DFT results

At the transition-state theory on HSE06-D3(BJ)//r²SCAN+rVV10 level, the reaction O-H* + Ru(EtCp)(NC4H4) → O-Ru(EtCp)* + pyrrole (Ru(EtCp)(NC4H4) = (ethylcyclopentadienyl)(pyrrolyl)ruthenium) on non-crystalline Ta<sub>2</sub>O<sub>5</sub> with 4.7 surface OH groups per square nanometer (1.27 nm² cell, gas at 10 Pa) (remark: r2SCAN+rVV10 missed its lab check on sticking probabilities; a lower path may exist; one patch of a glass that a learned potential made; the slab has a lower form) shows a log10 of the net rate per site in s⁻¹ at 150 °C, ignoring competing reactions of -6.5, a log10 of the net rate per site in s⁻¹ at 250 °C, ignoring competing reactions of -1.9, a log10 of the net rate per site in s⁻¹ at 350 °C, ignoring competing reactions of 1.0 and a log10 of the net rate per site in s⁻¹ at 450 °C, ignoring competing reactions of 2.4.
According to scalar-relativistic r²SCAN, a pair of neutral Cr and Hg atoms in vacuum (lowest electronic state found) has a highest occupied molecular orbital energy at a separation of 2.2 Å of -3.95 eV, a highest occupied molecular orbital energy at a separation of 2.4 Å of -4.04 eV and a highest occupied molecular orbital energy at a separation of 2.6 Å of -4.07 eV.
According to r²SCAN with half a core hole, an O atom (neighbours Ga at 1.85 Å (which has 4 O), Zn at 2.03 Å (4 O), In at 2.12 Å (5 O); 3.22 Å from the defect) at an O vacancy (charge 0; the missing O was bonded to 3 In; nearest metals In at 1.3 Å, In at 2.2 Å, In at 3.0 Å, Zn at 3.3 Å and In at 3.3 Å) in amorphous In-Ga-Zn oxide (In:Ga:Zn = 5:1:6) (1 eV broadening, energy scale calibrated to ZnO's measured peak) (remark: such values missed their lab check; a learned potential made the glass; includes a lasting rearrangement of the glass) has an O K-edge absorption threshold (taken at a cross-section of 0.25 Mb) of 531.68 eV, a center of mass of the O K-edge XAS spectrum between 528 and 548 eV of 538.41 eV, an energy of the 1st of 4 peaks in the oxygen K-edge X-ray absorption spectrum of 534.2 eV, a position of the 2nd of 4 oxygen K-edge absorption peaks of 537.2 eV, a position of the 3rd of 4 oxygen K-edge X-ray absorption peaks of 539.1 eV and an O K-edge XAS peak position (4th of 4 peaks) of 543.7 eV.
According to r²SCAN with HSE06 band edges, an Al interstitial defect in ferroelectric TaLiO<sub>3</sub> (in the growth that favours it most, with chemical potentials relative to the elements of -1.71 eV for Al) (remark: a lower state may be missing; not checked against measurements) has a formation energy (charge +2, Fermi level at VBM) of -6.38 eV.
According to r²SCAN+rVV10, the band of the torsion of CH3 bonded to N (one mode per cell) at the reacting site after the step Hf(NEtMe)4 → Hf(NEtMe)3* + NEtMe* on bare α-quartz SiO2(0001), closed by siloxane bridges (1.4 nm² cell) (remark: such values missed their lab check in r2SCAN+rVV10; the product may have lower forms; less sure, as it couples to atoms that were held) has a harmonic normal-mode frequency of 427 cm-1.
At the ωB97M-V//ωB97X-D3(BJ) level, the gas-phase dissociative ionization e⁻ + SiCl(NHMe) → Si(NHMe)⁺ + Cl + 2 e⁻ (remark: not checked against measurements) shows a thermochemical threshold E<sub>th</sub>(0 K) of 11.06 eV.
At the RPBE level, a regular Zn-O bond near the interface of amorphous SiO2 on amorphous InGaZnO4 (model 2) (0.1 Å into the amorphous SiO2 from interface 1, total charge 0, reaction: Zn-O + H2O → Zn-OH + H-O) (remark: one path at one site in one model; no saddle lies above both ends; not checked against measurements) shows an E<sub>TS</sub> − E(site⁰) − E(H<sub>2</sub>O, gas) of 1.30 eV.
At the ωB97M-V//ωB97X-D3(BJ) level, the gas-phase dissociative electron attachment e⁻ + TaCl5(NH3) → TaCl5⁻ + NH3 (remark: not checked against measurements) shows a thermochemical threshold E<sub>th</sub>(0 K) of -1.52 eV.
According to ωB97M-V//r²SCAN+rVV10, the vacancy left by removing a top Zn atom (originally bonded to 5 F) and 2 F on ZnF2(110) (1.65 nm² cell) (remark: not checked against measurements) has a change in energy once the other metal atoms can change sites of -0.68 eV.
According to r²SCAN-D4/SMD//B3LYP-D4, the aqueous cleavage of the Si-O bond of Si(OH)3-OCH3 (a cluster model of deposited SiO2) by HF with H3O⁺ (3 further explicit waters, etchant at 1 mol/L, its parts already together, associative path) (remark: this method missed its lab check; the change with temperature is unreliable) has a log10(k<sub>Eyring</sub>/s⁻¹) per bond at 80 °C with 1 mol/L pre-associated etchant of 3.7.
At the ωB97M-V/C-PCM//B3LYP-D4 level, aqueous-phase silicon–nitrogen bond hydrolysis assisted by H<sub>3</sub>PO<sub>4</sub> in silicon nitride modeled as the Si(OH)<sub>3</sub>-N(SiH<sub>3</sub>)<sub>2</sub> cluster (3 further explicit waters, etchant at 1 mol/L, associative path) (remark: this method missed its lab check; ωB97M-V's Si-N barriers are far below those from measured etch rates) shows an overall free-energy barrier ΔG‡ (25 °C, largest climb from the reactants or any earlier minimum) of 74.9 kJ/mol and a per-bond log10 TST rate (rate in s⁻¹) for 1 M etchant at T = 25 °C of -0.3.
According to rev-vdW-DF2, Al(CH3)2Cl* + RuF5* → Al(CH3)2ClF* + RuF4* on RuAl(100) (Al termination) (remark: this method missed its lab check) has an E<sub>TS</sub> − E<sub>IS</sub>, with the reactants adsorbed separately as the initial state of 0.50 eV.
At the r²SCAN ΔSCF on r²SCAN+rVV10 geometries level, a surface Al atom (bonded to 6 Ni and 2 Al, and to N of the adsorbate; 0.3 Å above the adsorbate-free surface's top heavy atom; one of 2 alike) beside intact adsorbed SiMe2(NMe2)2 on bare NiAl(110) (coverage 1.08 per nm²) (remark: its lab check passed, but had no case like this; its calibration, in a metal, may not carry over) shows an E<sub>B</sub>(Al 2p3/2) (E<sub>F</sub> = 0, calibrated to one experimental line) of 72.67 eV.
At the r²SCAN+rVV10 level, fluorinated α-Al2O3(0001), with 15.3 bridging F per nm², after replacing 0.7 O per nm² by 2 F each (1.37 nm² cell) (remark: a rebuilt layer, which a real surface needn't reach; from a provisional projection) shows a mean ICOHP of the intact back bonds to F before the modification (lifted surface Al bonded to 1 F of the added atoms) of -5.74 eV and a mean ICOHP of the intact back bonds to F after the modification (lifted surface Al bonded to 1 F of the added atoms) of -6.01 eV.
According to r2SCAN, polar orthorhombic ZrO<sub>2</sub> (space group 29) with a cation-site Ce fraction of 6.25% ((111) film at -3% biaxial strain, one quasi-random Zr30Ce2O64 cell, lowest unconstrained path found for polarization reversal in 32 formula units) (remark: not checked against measurements; the path passes a structure below both polar states) has a polarisation switching barrier of 3.8 meV per formula unit.
At the scalar-relativistic ωB97M-V level, a pair of neutral Y and Ta atoms in vacuum (lowest electronic state found, head-on collision, by centre-of-mass energy) (remark: not checked against measurements) shows an internuclear separation at closest approach for E = 300 eV of 0.937 Å, an internuclear separation at closest approach for E = 1000 eV of 0.695 Å and an internuclear separation at closest approach for E = 3000 eV of 0.514 Å.
According to HSE06 + Boltzmann transport with a constant mean free path, orthorhombic ZnPtSc [Cmcm, orthorhombic] (r2SCAN structure, axes a < c < b) (remark: the same calculation in r2SCAN missed its lab check) has an apparent carrier concentration from the magnitude of the mean Hall coefficient at 295 K of 9.76 ×10²² cm⁻³ and a μ<sub>H</sub>/λ at 295 K (mean free path λ in nm) of 0.483 cm² V⁻¹ s⁻¹.
At the HSE06 on r²SCAN geometries level, a Zn atom (bonded to 4 O; 3.38 Å from the defect) at an O vacancy holding one H (charge -1; as H on metal; the missing O was bonded to 1 Ga and 2 Zn; nearest metals Zn at 1.6 Å, Zn at 1.7 Å, Zn at 2.1 Å, Zn at 2.2 Å and Zn at 3.3 Å) in amorphous In-Ga-Zn-O (In:Ga:Zn = 1:1:4) (remark: such values missed their lab check; a learned potential made the glass; it may ionize in a larger cell; metals trap two of the electrons, and in HSE06 such forms are almost never as stable as charge +1; includes a lasting rearrangement of the glass) shows a QCC C_Q for Zn-67 of 18.6 MHz.
According to r²SCAN+rVV10//rev-vdW-DF2, CH<sub>3</sub>CH* → CH<sub>3</sub>* + CH* on Al-terminated Al<sub>3</sub>Ti(110) (remark: the same calculation in rev-vdW-DF2 missed its lab check) has a transition-state energy relative to the adsorbed reactant of 1.38 eV.
According to rev-vdW-DF2, *MoOBr<sub>3</sub> → *MoOBr<sub>2</sub> + *Br on Mo(110) predosed with carbon to 8.9 atoms nm⁻² (1.12 nm² cell) (remark: the layer has a lower arrangement that the search missed; the surface itself rearranges; may include a further rebuilding of the surface) has a Mo-Br bond length in the transition state (breaking bond) of 3.15 Å, a ν‡ (magnitude of the imaginary frequency, fixed slab) of 44 cm-1, a net QTAIM charge on the adsorbate in the transition state of -1.77 e and a ΔE<sub>ZPE</sub>‡ for the forward reaction of -0.01 eV.
At the r2SCAN level, an extra Mo atom in amorphous Zr2Al2O7 (charge +3, Fermi level at mid-gap, mean over cells' lowest sites) (remark: not checked against measurements; a learned potential made the glass) shows a heat of solution relative to bulk Mo of 0.75 eV and a solution energy (atomic Mo reference) of -4.86 eV.
According to optB88-vdW//r²SCAN+rVV10, the reaction MoOF4 → MoOF3* + F* on wurtzite CoO(0001) with 5.7 bridging OH per nm² (a model of cobalt's native oxide) (1.40 nm² cell) (remark: r2SCAN+rVV10 missed its lab check on barriers; a higher saddle may lie on the way; includes a rearrangement of the surface; other bonds change too; this method nearly closes the oxide's gap) has a surface reaction barrier starting from the adsorbed state of 0.66 eV.
According to r²SCAN with semicore states, a Ga atom (bonded to 4 O at 1.84 to 1.90 Å) in amorphous In-Ga-Zn-O (In:Ga:Zn = 2:2:1) (defect-free, quenched sample 8) (remark: such values missed their lab check; a learned potential made the glass; the sign means little, as η is near 1) has a quadrupole interaction constant C_Q of the ⁷¹Ga nucleus of 10.9 MHz.
According to ωB97X-D3(BJ), gaseous SbI3⁺ (doublet, rearranged, cation of: antimony triiodide) has a zero-point energy E<sub>ZP</sub> of 0.055 eV.